Simulation summary

Compound, System, Method, Remark, Quadrupole coupling C_Q of ¹⁷O [MHz], Field-gradient asymmetry η
low-density a-InGaZnO4 model with ρ = 5.53 g·cm⁻³, "O atom (bonded to 1 Ga and 3 Zn at 1.92 to 2.08 Å), defect-free quenched configuration #6", r²SCAN, such values missed their lab check; a learned potential made the glass, -1.86, 0.20